Crystal	Symmetry	Case	Method	Result
Ti2Si2O7	C2/m	-	AM05	density of states within about 0.4 eV of the Fermi level 0.485 states/eV per atom; spin polarisation near the Fermi level 51.40 %; largest spin moment on one atom 0.737 μB
Ga₂AlN₂As	P3m1	using the Ga₂AlN₂P cell parameters	r²SCAN	density of states within about 0.4 eV of the Fermi level 0.097 states/eV per atom
NaCl-type InAs	-	-	WC	density of states within about 0.4 eV of the Fermi level 0.518 states/eV per atom
Ir2Ni	P-3m1	-	r²SCAN	density of states within about 0.4 eV of the Fermi level 1.111 states/eV per atom; spin polarisation near the Fermi level -16.99 %; largest spin moment on one atom 0.581 μB
Sr₄Sc₄In₃Ga	I4mm	+2% [110] uniaxial strain, lateral dimensions fixed	GGA-PBEsol	density of states within about 0.4 eV of the Fermi level 0.779 states/eV per atom; energy relative to the unstrained cell 2.115 meV/atom; uniaxial stress, positive in tension 1.244 GPa
Mg₃Pb₄S₇	R-3m	+2.25% [0001] uniaxial strain	optB86b-vdW	density of states within about 0.4 eV of the Fermi level 0.051 states/eV per atom
Sr₄Au₄BiSb₃	P-43m	-	r²SCAN	density of states within about 0.4 eV of the Fermi level 0.089 states/eV per atom
Zr₂Nb₂AlGa	Cmcm	-	HSE	density of states within about 0.4 eV of the Fermi level 0.651 states/eV per atom; highest zone-centre vibration of the computed cell 337.0 cm⁻¹
Zn3CoN	P4/mmm	-	PBEsol+SOC	density of states within about 0.4 eV of the Fermi level 0.429 states/eV per atom; largest spin moment on one atom 0.583 μB; largest orbital moment on one atom, in size 0.025 μB
TiNi₃	Fmmm	-	DFT-LDA	density of states within about 0.4 eV of the Fermi level 0.908 states/eV per atom
Al₃Bi₂SbO₆	C2/m	-	DFT-LDA	density of states within about 0.4 eV of the Fermi level 0.145 states/eV per atom; highest zone-centre vibration of the computed cell 614.1 cm⁻¹
MnMo₃S₈	R-3m	-	TM	density of states within about 0.4 eV of the Fermi level 0.549 states/eV per atom; spin polarisation near the Fermi level 15.60 %; largest spin moment on one atom 2.595 μB
Ti₄ZrS₅Se₅	P3m1	-	sX-LDA	density of states within about 0.4 eV of the Fermi level 0.152 states/eV per atom
FeCN₂	R-3m	-	PBEsol+SOC	density of states within about 0.4 eV of the Fermi level 0.501 states/eV per atom; largest spin moment on one atom 3.324 μB; largest orbital moment on one atom, in size 0.063 μB
YLu3Zn2In2	I4mm	-	rVV10	density of states within about 0.4 eV of the Fermi level 0.644 states/eV per atom
Sc₆Zn₂HgAl₃	Cmmm	-	r²SCAN	density of states within about 0.4 eV of the Fermi level 0.589 states/eV per atom; highest zone-centre vibration of the computed cell 307.0 cm⁻¹; energy of mixing from Sc2ZnAl and Sc2HgAl in the P4/mmm structure 6.208 meV/atom
Nb₆Pt₃CuNi₂	C2/m	at p = 5 GPa	GGA-PBEsol	density of states within about 0.4 eV of the Fermi level 0.665 states/eV per atom
LuOs₂Si₂	I4/mmm	-	AM05+U	density of states within about 0.4 eV of the Fermi level 0.578 states/eV per atom
ZrTiTe₆	Pm	-	rVV10	density of states within about 0.4 eV of the Fermi level 0.365 states/eV per atom; shear modulus (Hill average) 15.17 GPa; Young's modulus (Hill average) 39.74 GPa; highest zone-centre vibration of the computed cell 234.0 cm⁻¹; energy of mixing from ZrTe3 and TiTe3 in the P21/m structure 5.262 meV/atom; Poisson's ratio (Hill average) 0.310
Zr₃TiSe₂Te₆	P2/m	(001) plane strained biaxially by -1%	DFT-LDA	density of states within about 0.4 eV of the Fermi level 0.388 states/eV per atom
CaLa2Ni2	P2/m	-	vdW-DF-cx	density of states within about 0.4 eV of the Fermi level 0.912 states/eV per atom
Ti₃TaMoAl	I4/mmm	-	vdW-DF-C09	density of states within about 0.4 eV of the Fermi level 1.246 states/eV per atom
InCuTe₂	P-42₁m	using the ScCuTe₂ cell parameters	TPSS	density of states within about 0.4 eV of the Fermi level 0.497 states/eV per atom
β-W-type Nb₃In	-	-	r2SCAN+SOC	density of states within about 0.4 eV of the Fermi level 1.264 states/eV per atom
Sc₆BiAs₂Se₃	C2/m	-	HSE	density of states within about 0.4 eV of the Fermi level 0.357 states/eV per atom; shear modulus (Hill average) 54.18 GPa; Young's modulus (Hill average) 134.3 GPa; Poisson's ratio (Hill average) 0.240; longitudinal speed of sound in a polycrystal 5.308 km/s; transverse speed of sound in a polycrystal 3.106 km/s
CuS	F-43m	-	r²SCAN	density of states within about 0.4 eV of the Fermi level 0.756 states/eV per atom; highest zone-centre vibration of the computed cell 303.2 cm⁻¹
BaAlP₂O₈	P-3m1	-	GGA-PBEsol	density of states within about 0.4 eV of the Fermi level 0.501 states/eV per atom
Ba₂Sr₂Cd₄Si₃Ge	I4mm	-	BLYP	density of states within about 0.4 eV of the Fermi level 0.234 states/eV per atom
In₃Sn₂GeSb₃	R3	-	DFT-LDA	density of states within about 0.4 eV of the Fermi level 0.386 states/eV per atom
Mo₂RuIr₅Al₄	I4/mmm	-	BEEF-vdW	density of states within about 0.4 eV of the Fermi level 0.328 states/eV per atom
Mg₄Sc₄CoNi	Cmmm	-	PBEsol+SOC	density of states within about 0.4 eV of the Fermi level 0.713 states/eV per atom; largest spin moment on one atom 0.376 μB; largest orbital moment on one atom, in size 0.025 μB
Zr₃CuAu₂Ga₃Sn₃	P-1	(010) plane strained biaxially by -3%	DFT-LDA	density of states within about 0.4 eV of the Fermi level 0.426 states/eV per atom